{"compound": "Ni(111) with one atom added on the surface", "system": "added Ni atom (originally bonded to 3 Ni) carrying 2 Cl and 1 NH3, 1.30 nm² cell", "method": "r²SCAN+rVV10", "remark": "a state may be metastable", "Bader charge of the Ni atom [e]": 0.62, "total Bader charge of the ligands [e]": -1.02, "outward displacement of the Ni atom [Å]": 0.15, "length of the Ni atom's shortest bond to the surface [Å]": 2.36, "number of the Ni atom's remaining bonds to the surface": 3}
{"compound": "SiHCl₃(ads) → SiHCl₂(ads) + Cl(ads) on C54 TiSi₂(111) (Si termination, N(CH₃)₂ precoverage 3.7 nm⁻²)", "system": "1.36 nm² cell", "method": "RPBE//rev-vdW-DF2", "remark": "the barrier may be too high, as the path starts above the reactants' lowest state; the surface itself rearranges; only an estimate, as no saddle converged; the reactant is unbound in this method, so this means little", "activation barrier from the adsorbed reactant [eV]": 2.42}
{"compound": "a-Si₃N₄ (4.3 F nm⁻², 4.3 NH nm⁻²)", "system": "etch step F2(g) → F (on a further H) + F (on a further N), with the surface's N-H parted, which frees HF (the first reaction of F2 near the Si-N back bond of (*N)3SiF), near the site: one N that starts bonded to Si at 1.74, Si at 1.77 and Si at 1.79 Å, 1.16 nm² cell", "method": "r²SCAN+rVV10", "remark": "one patch of a glass that a learned potential made; one site of one small amorphous model; the surface is metastable, as it has a lower form", "zero-point correction to the adsorption energy before reaction [eV]": 0.01}
{"compound": "hexagonal boron nitride", "system": "beryllium-nitrogen pair (Be_B–N_B), at the measured lattice, charge 0, spin 1/2, about Cs symmetry, nucleus: N with 3 N at 1.34 to 1.40 Å, part of the defect and with the most spin", "method": "DD-PBE0 on HSE06 geometries", "isotropic ¹⁴N hyperfine coupling a [MHz]": 37.2, "axial ¹⁴N hyperfine coupling b (A∥ = a + 2b) [MHz]": 31.7, "quadrupole coupling eQVzz/h of ¹⁴N [MHz]": -5.75, "net spin on the atom (in its Voronoi cell) [electrons]": 0.456}
{"compound": "α-cristobalite SiO₂(101) with 4.9 F atoms per nm²", "system": "ligand transfer F* + BF2Cl → Cl* + BF3, which hands Cl to a top Si atom (originally bonded to 3 O and 1 F), 1.63 nm² cell", "method": "ωB97M-V//r²SCAN+rVV10", "remark": "r2SCAN+rVV10 missed its lab check on barriers", "activation barrier (from the adsorbed state) [eV]": 1.31, "transition-state energy (relative to the separated reactants) [eV]": 1.01, "reverse barrier (from the adsorbed products) [eV]": 1.42, "overall barrier (largest rise from any state to a later one, desorption included) [eV]": 1.31}
{"compound": "zincblende gallium monoarsenide", "system": "carbon-vacancy pair (C_As–Va_As), charge +1, spin 1/2, about Cs symmetry, nucleus: C with 4 Ga at 1.98 to 2.08 Å, part of the defect, 6.28 Å from the atom with the most spin", "method": "r²SCAN on HSE06 geometries", "remark": "this charge is never the stable one; in a test radical the isotropic part was over 25% off the all-electron value", "isotropic ¹³C hyperfine coupling a [MHz]": 1.86, "axial ¹³C hyperfine coupling b (A∥ = a + 2b) [MHz]": 0.32}
{"compound": "InAlP2 (P-4m2) with Ge on 1.56% of the P sites (3.4×10²⁰ cm⁻³)", "system": "ordered alloy, periodic array of neutral dopants, at the undoped r2SCAN lattice, no spin-orbit coupling", "method": "LAK on r²SCAN geometries", "remark": "not checked against measurements", "computed mean energy of the minority-spin Ge p level in the gap (above the valence band edge) [eV]": 0.66, "computed bottom of the minority-spin Ge p level in the gap (above the valence band edge) [eV]": 0.59, "computed top of the minority-spin Ge p level in the gap (above the valence band edge) [eV]": 0.80, "filling of the minority-spin Ge p level in the gap [%]": 0.0, "share on Ge of the minority-spin Ge p level in the gap [%]": 28}
{"compound": "hydroxylated anatase TiO₂(001) slab with 4.7 terminally bound OH per nm² of surface", "system": "F atom (bonded to Mo, and to Ti of the surface; F-Mo 2.06 Å, F-surface Ti 2.07 Å) of intact adsorbed MoF6, coverage 0.78 per nm²", "method": "r²SCAN on r²SCAN+rVV10 geometries", "remark": "the real surface's full reconstruction is left out; at best metastable, as a reacted form is lower", "Bader charge of F (ground state) [e]": -0.68, "Bader charge of F (with the core hole, counting its charge) [e]": -0.01, "adsorbate's gain of Bader electrons with the core hole (which overstates the charge transfer)": 0.21}
{"compound": "Pb2ZrTiO6", "space_group": "R3m", "system": "Mo on Pb's site, on the 3a site with 9 O neighbours at a mean 2.77 Å", "method": "DD-RSH-CAM", "remark": "this charge state isn't settled", "displacement of the Mo atom from the lattice site (charge +1) [Å]": 0.99}
{"compound": "SiBr₃CH₃* → SiBr₃* + CH₃* on the Si-terminated TiSi(210) surface (b < c < a)", "method": "harmonic transition-state theory on RPBE//rev-vdW-DF2", "remark": "only an estimate, as no saddle converged; the reactant is unbound in this method, so this means little", "log10 of the forward rate constant in s⁻¹ (200 °C)": 1.1, "log10 of the forward rate constant in s⁻¹ (300 °C)": 3.2, "log10 of the forward rate constant in s⁻¹ (400 °C)": 4.6}
{"compound": "the reaction Si3H8* → SiH3SiH2* + SiH3* on Si-terminated Mo3Si(110) precovered with 3.7 N(CH3)2 per nm²", "system": "1.35 nm² cell", "method": "r²SCAN+rVV10//rev-vdW-DF2", "remark": "the same calculation in rev-vdW-DF2 missed its lab check on clean surfaces' barriers; the layer rearranges into a higher form than its reference, and a lower one may exist; an adsorbate has partly split; the search may have missed a lower arrangement of the layer", "activation barrier from the adsorbed reactant [eV]": 0.34, "reverse activation barrier from the separately adsorbed products [eV]": 1.24}
{"compound": "α-quartz germanium(IV) oxide", "space_group": "P3₁21, #152", "system": "aluminum-yttrium pair (Al_Ge–Y_Ge), in its lowest form at each charge", "method": "DD-r²SCAN", "remark": "the pair may not be bound; not checked against measurements", "lowest principal value of the elastic dipole (positive if it expands the crystal) (charge -2, Fermi level at the valence band top) [eV]": 1.6, "middle principal value of the elastic dipole (positive if it expands the crystal) (charge -2, Fermi level at the valence band top) [eV]": 4.0, "highest principal value of the elastic dipole (positive if it expands the crystal) (charge -2, Fermi level at the valence band top) [eV]": 7.2}
{"compound": "amorphous Ga-Zn-O with Ga:Zn = 2:1", "system": "Ga atom (bonded to 5 O at 1.84 to 2.24 Å), defect-free, quenched sample 5", "method": "HSE06 on r²SCAN geometries", "remark": "such values missed their lab check; a learned potential made the glass", "quadrupole coupling C_Q of ⁷¹Ga [MHz]": 19.3}
{"compound": "clean Ir(111)", "system": "ordered monolayer of the phosphonic acid C18H39O3P (R-PO(OH)2 → RPO3H* + ½ H2, R = octadecyl), 5.24 molecules per nm², 1 per cell", "method": "BEEF-vdW on rev-vdW-DF2 geometries", "remark": "not checked against measurements", "work function of the uncoated surface [eV]": 5.72}
{"compound": "reaction SiH3Cl* → SiH3* + Cl* on Si-terminated MnP-type RhSi(011) (axes b < a < c) precovered with 4.4 PF3 per nm²", "system": "1.58 nm² cell", "method": "r²SCAN+rVV10//rev-vdW-DF2", "remark": "not checked against measurements; an adsorbed state may be short-lived", "reaction energy (each species adsorbed separately) [eV]": -0.69}
{"compound": "Ru(0001), with a quarter layer of O in hcp hollows (2×2)", "system": "surface Ru atom (bonded to 9 Ru, and to O of the adsorbate; 1.2 Å below the adsorbate-free surface's top heavy atom) beside the adsorbed product of the step MeOH → OMe* + H* (MeOH dissociates at a bond to H), coverage 0.99 per nm²", "method": "RPBE ΔSCF on r²SCAN+rVV10 geometries", "remark": "the product may have lower forms", "core-level Ru 3d5/2 binding energy (from the Fermi level, calibrated to one measured line) [eV]": 279.70, "core-level Ru 3d5/2 binding-energy shift (relative to the substrate's own line) [eV]": -0.29}
{"compound": "an extra Ar atom in amorphous MoN", "system": "in one cell, at the highest saddle of the easiest endless path, with nearby atoms Mo 2.30, N 2.39, N 2.42, Mo 2.50, N 2.51 Å away, without zero-point energy", "method": "RPBE on rescaled r²SCAN geometries", "remark": "not checked against measurements; the glass itself settled at a site, which makes this unsure; a saddle's energy may be too low, if the glass itself settled; a most stable site has a host atom moved to another place, and a lower one may have been missed; for H in metallic glasses such barriers are mostly above the measured ones; a learned potential made the glass", "activation energy of diffusion [eV]": 4.66}
{"compound": "reaction Si₂H₆* → SiH₃SiH₂* + H* on Si-terminated PtSi(011) (axes b < a < c) precovered with 5.1 F per nm²", "system": "1.58 nm² cell", "method": "harmonic transition-state theory on optB88-vdW//rev-vdW-DF2", "remark": "the same calculation in rev-vdW-DF2 missed its lab check on clean surfaces' barriers; any barrier to entering the layer is left out", "log10 of the reaction probability per collision from the gas (300 °C, if the layer doesn't block it)": -3.3}
{"compound": "hydroxylated monoclinic HfO₂ (-111) with terminal and bridging OH densities of 2.3 and 2.3 nm⁻² respectively", "system": "reaction O-H* + GaCl3 → O-GaCl2* + HCl (first ligand exchange), 1.31 nm² cell", "method": "transition-state theory on HSE06-D3(BJ)//r²SCAN+rVV10", "remark": "r2SCAN+rVV10 missed its lab check on barriers; a higher saddle may lie on the way; the products lie above the transition state", "log10 of the rate constant of crossing the barrier in s⁻¹ (from the adsorbed state, 100 °C)": -5.1, "log10 of the rate constant of crossing the barrier in s⁻¹ (from the adsorbed state, 200 °C)": -1.4, "log10 of the rate constant of crossing the barrier in s⁻¹ (from the adsorbed state, 300 °C)": 1.0, "log10 of the rate constant of crossing the barrier in s⁻¹ (from the adsorbed state, 400 °C)": 2.6}
{"compound": "rock-salt AlN co-doped with 25 at.% Ca and 25 at.% Sn (cation basis)", "system": "stress-free, one quasi-random Al24Ca12Sn12N48 cell", "method": "DFT (r2SCAN)", "remark": "not checked against measurements", "lattice constant a [Å]": 4.457}
{"compound": "reaction IrCl(CO)₃(g) + SiH₂Cl₂(g) → Ir(SiHCl₂)(CO)₃(g) + HCl(g)", "method": "transition-state theory with Eckart tunneling on PW6B95-D3(BJ)//ωB97X-D3(BJ)", "remark": "not checked against measurements", "log10 of the rate constant in cm³ molecule⁻¹ s⁻¹ (100 °C, high-pressure limit)": -22.7, "log10 of the rate constant in cm³ molecule⁻¹ s⁻¹ (200 °C, high-pressure limit)": -21.0, "log10 of the rate constant in cm³ molecule⁻¹ s⁻¹ (300 °C, high-pressure limit)": -19.9, "log10 of the rate constant in cm³ molecule⁻¹ s⁻¹ (400 °C, high-pressure limit)": -19.1}
{"compound": "carbon", "space_group": "Fd-3m, #227", "system": "substitutional gallium (Ga_C), charge 0, spin 1/2, about C3v symmetry", "method": "PBEsol on HSE06 geometries", "net spin on all the C atoms [electrons]": 0.93, "net spin on all the Ga atoms [electrons]": 0.07}
{"compound": "amorphous In-Zn-O with In:Zn = 1:1", "system": "Zn atom (bonded to 4 O at 1.99 to 2.06 Å), defect-free, quenched sample 6", "method": "HSE06 on r²SCAN geometries", "remark": "such values missed their lab check; a learned potential made the glass", "quadrupole coupling C_Q of ⁶⁷Zn [MHz]": 34.5}
{"compound": "InGaZnO₄ in a low-density amorphous state at 5.24 g/cm³", "system": "O atom (bonded to 1 In and 2 Ga; 3.67 Å from the defect) at interstitial H (charge +1; as a hydroxyl; nearest metals Ga at 2.4 Å, In at 2.6 Å, Zn at 2.7 Å, Ga at 2.9 Å and Zn at 3.4 Å)", "method": "LAK on r²SCAN geometries", "remark": "such values missed their lab check; a learned potential made the glass", "quadrupole coupling C_Q of ¹⁷O [MHz]": 5.51}
{"compound": "amorphous In-Ga-Zn oxide (In:Ga:Zn = 1:3:2)", "system": "O atom (of a hydroxyl; neighbours Zn at 2.06 Å (which has 4 O), Ga at 2.07 Å (6 O), In at 2.50 Å (4 O); H at 0.971 Å; 0.97 Å from the defect) at interstitial H (charge -1; as a hydroxyl; nearest metals Ga at 2.4 Å, Zn at 2.5 Å, In at 2.6 Å, Zn at 2.8 Å and Zn at 2.8 Å)", "method": "LAK on r²SCAN geometries", "remark": "such values missed their lab check; a learned potential made the glass; metals trap two of the electrons, and in HSE06 such forms are almost never as stable as charge +1", "quadrupole coupling C_Q of ¹⁷O [MHz]": -6.57, "field-gradient asymmetry η": 0.51}
{"compound": "SiCl₄_ad on the CoSi(100) facet terminated by both Co and Si and already bearing CO at a surface density of 3.4 nm⁻²", "system": "1.17 nm² cell", "method": "RPBE//rev-vdW-DF2", "remark": "the same calculation in rev-vdW-DF2 missed its lab check on clean surfaces", "adsorption energy (negative if bound) [eV]": 0.24, "change in adsorption energy from the clean surface (positive if weaker) [eV]": -0.02}
{"compound": "beta-Ga2O3", "space_group": "C2/m", "system": "C on O's site next to Mg on Ga's site, charge 0, spin 1/2, on the O site with 3 Ga at a mean 1.91 Å and the Ga site with 6 O at a mean 2.00 Å, about C1 symmetry, nucleus: C with 1 O at 1.42 Å and 2 Ga at 1.93 to 2.02 Å, part of the defect and with the most spin", "method": "PBEsol on HSE06 geometries", "isotropic ¹³C hyperfine coupling a [MHz]": 72.3, "axial ¹³C hyperfine coupling b (A∥ = a + 2b) [MHz]": 60.5, "net spin on the atom (in its Voronoi cell) [electrons]": 0.651}
{"compound": "amorphous 2:3:1 indium-gallium-zinc oxide", "system": "Ga atom (bonded to 5 O; to 4 O without the defect; 2.50 Å from the defect) at interstitial H (charge +1; as a hydroxyl; nearest metals Ga at 2.3 Å, Ga at 2.5 Å, Ga at 2.5 Å, Ga at 2.9 Å and Zn at 3.0 Å)", "method": "HSE06 on r²SCAN geometries", "remark": "such values missed their lab check; a learned potential made the glass; includes a lasting rearrangement of the glass", "quadrupole coupling C_Q of ⁷¹Ga [MHz]": -5.7}
{"compound": "sublimation 1/2 Ir2(cod)2Cl2(s) → IrC8ClH12(g)", "system": "molecular crystal, space group Pbca, 8 formula units per primitive cell", "method": "rev-vdW-DF2", "remark": "this method missed its lab check on differences between like compounds; this functional's sublimation energies depend on the pseudopotentials", "static sublimation energy (no vibrations) [kJ/mol]": 197.2, "sublimation enthalpy at 298 K (estimated as the static energy minus 2RT) [kJ/mol]": 192.2}
{"compound": "clean monoclinic ZrO₂(-111) surface", "system": "surface Zr atom (bonded to 6 O, and to N of the adsorbate; 0.8 Å below the adsorbate-free surface's top heavy atom; one of 2 alike) beside intact adsorbed SiH2(NHtBu)2, coverage 0.75 per nm²", "method": "r²SCAN ΔSCF on r²SCAN+rVV10 geometries", "remark": "its lab check passed, but had no case like this; its calibration, in a metal, may not carry over; less sure for a transition metal in a compound", "core-level Zr 3d5/2 binding energy (from the vacuum level of the adsorbate-free surface, calibrated to one measured line) [eV]": 186.66}
{"compound": "dissociation of adsorbed CH into adsorbed C and H atoms on the Si/Ti-terminated Ti₅Si₃(0001) surface", "method": "harmonic transition-state theory on RPBE//rev-vdW-DF2", "remark": "the program warned about an electronic state", "log10 of the forward rate constant in s⁻¹ (200 °C)": 2.5, "log10 of the forward rate constant in s⁻¹ (300 °C)": 4.3, "log10 of the forward rate constant in s⁻¹ (400 °C)": 5.5}
{"compound": "lone copper adatom at a B step on Cu(111) whose edge has ruthenium in every second site", "method": "r²SCAN+rVV10", "remark": "this method missed its lab check on barriers; the added element's arrangement is assumed", "hopping barrier on the upper terrace [eV]": 0.061}